Calculated properties

[r²SCAN+D3(BJ)] In6Te2Se3S (space group P3m1): lowest optical phonon at the zone centre (negative if imaginary) = 14.36 cm⁻¹
[PET-OMAD-S (machine-learned potential)] Pt2CuZn (space group Pmmm): energy of formation = -0.36 eV/atom
[DFT (PBEsol)] Mo2InGaO8 (space group Imm2), P = 2.5 GPa: density of states within about 0.4 eV of the Fermi level = 0.386 states/eV per atom, spin polarisation near the Fermi level = 36.28 %, largest spin moment on one atom = 0.938 μB
[hybrid DFT (HSE06)] NaCaP (space group F-43m) (remark: doubtful): hole mass (harmonic mean over directions) = 2.743 m_e
[SevenNet-0 (machine-learned potential)] CdSnP2 (cadmium tin phosphide) (space group Amm2): bulk modulus = 49 GPa
[DFT (r2SCAN)] Ru2CuAl6 (space group C2/m), uniaxial strain ∥ [100]: +1.2%: longest distance from Al to its first shell of neighbours = 3.157 Å, mean transverse strain = -0.369 %
[TASK] ordered Sn0.5Ge0.5Se2 (space group P-42c): calculated band gap = 1.23 eV
[PET-OMat-S (machine-learned potential)] ZnAlGaSe2Te2 (space group C2): energy of formation = -0.57 eV/atom
[MACE-MPA-0 (machine-learned potential)] MnNiZn6 (space group Fm-3m) (remark: not the ground state): lowest optical phonon at the zone centre (negative if imaginary) = 95.35 cm⁻¹
[r²SCAN+D3(BJ)] TaO2 (space group R-3m): density of states within about 0.2 eV of the Fermi level = 0.733 states/eV per atom, elastic constant C11 = 120.7 GPa, elastic constant C12 = 273.1 GPa, elastic constant C13 = 30.49 GPa, elastic constant C33 = 44.26 GPa, elastic constant C44 = 11.38 GPa
[DFT (r2SCAN)] BaCa2NP (space group P4/mmm) (remark: doubtful): lattice constant c = 5.338 Å
[BEEF-vdW] PtF4 (platinum tetrafluoride) (space group I4_1md), under uniaxial strain of +1.5% in the [110] direction, other dimensions fixed: calculated smallest direct gap = 1.414 eV
[rVV10] C8H18N2O4 (space group C2/m), P = 6 GPa: lowest optical phonon at the zone centre (negative if imaginary) = -96.91 cm⁻¹
[DFT (LDA)] anti-CdI2-type dititanium oxide, shear strain of +4.5% between the [0001] and [1-100] directions: density of states within about 0.2 eV of the Fermi level = 0.378 states/eV per atom, mean Fermi velocity = 3.549 10⁵ m/s, energy relative to the unstrained cell = 7.488 meV/atom, shear stress = 4.020 GPa
[RPA@r²SCAN] SnPtSe4 (space group C2/m): energy of formation = -0.44 eV/atom
[rMS-RPBEl] PuGe2 (space group P6/mmm) (remark: not the ground state): energy of formation = -0.45 eV/atom
[DFT (r2SCAN)] Y2Ga2Sn2N (space group I4/mmm), lattice fixed to that of Y2Ga2Ge2N: mean distance to the nearest neighbour = 2.382 Å, mean distance from the Sn site to its 9 nearest neighbours = 2.968 Å
[DFT (PBEsol)] AmOCl (americium oxychloride) (space group P4/nmm), uniaxial strain ∥ [110]: +0.75%: lattice constant a = 3.961 Å, lattice constant c = 6.649 Å, density = 9.378 g/cm³, mean distance to the nearest neighbour = 2.539 Å, shortest distance from O to its first shell of neighbours = 2.298 Å, longest distance from O to its first shell of neighbours = 2.298 Å; vs experiment: unstrained AmOCl (P4/nmm): a = 4 Å, density = 8.95 g/cm³ (X-ray diffraction)
[PBEsol+D3] In2S3 (indium sulfide) (space group Cc), uniaxial strain ∥ [010]: -1.5%: mean electron mass = 0.22 m_e
[DFT (PBEsol)] ScBi2O4Cl (space group P4/mmm) (remark: without LO-TO splitting): top optical phonon = 561 cm-1
[PET-OMAD-S+D3(BJ) (machine-learned potential)] Ba2PbWO6 (space group C2/m): volume = 15.5 Å³/atom
[PET-OMAD-S (machine-learned potential)] AuCd5 (space group P2_1/m) (remark: doubtful: it relaxed to a cell whose proportions differ from the given one's by over 8%): volume = 19.6 Å³/atom
[hybrid DFT (HSE06)] GdAgOTe (space group P4/nmm) (remark: doubtful): hole mass (harmonic mean over directions) = 0.434 m_e
[DFT (PBEsol)] Nb7C2N5 (space group Immm), +2% (010) biaxial strain, out-of-plane dimension fixed: density of states within about 0.4 eV of the Fermi level = 0.441 states/eV per atom, energy relative to the unstrained cell = 18.67 meV/atom, mean in-plane stress, positive in tension = 13.54 GPa
[TM] Cu5SnPb (space group P4/mmm): density of states within about 0.2 eV of the Fermi level = 0.317 states/eV per atom
[DFT (PBEsol)] MgBe7S5Se3 (space group P3m1): mean electron mass = 0.51 m_e
[rev-vdW-DF2] Hf3PtS4Te4 (space group P2/m): energy of formation = -0.91 eV/atom
[rVV10] C7H10Se5 (space group P1): hole mass (harmonic mean over directions) = 1.747 m_e
[DFT (r2SCAN)] Cd5Be2STe6 (space group Cm): mean electron mass = 0.14 m_e
[GW (G₀W₀@r²SCAN)] Sr2FeAsO6 (space group I4/m), collinear AFM, moments changing sign from one (101) plane to the next (remark: doubtful: differences from other cells or methods may come from unequal k-meshes, smearings or other settings): median energy of the optical transitions = 9.336 eV
[hybrid DFT (HSE06)] scheelite-type lutetium orthovanadate (space group I4_1/a), (001) in-plane biaxial strain of +0.8%: calculated band gap = 4.28 eV; vs experiment: unstrained LuVO4 (I41/amd): band gap = 3.8 eV (single crystal)
[TASK] CsPbBr3 (cesium lead bromide) (space group P4/mbm), uniaxial strain ∥ [001]: -2% (remark: doubtful: the result may have an error that comes from the set-up or the analysis): mean electron mass = 0.30 m_e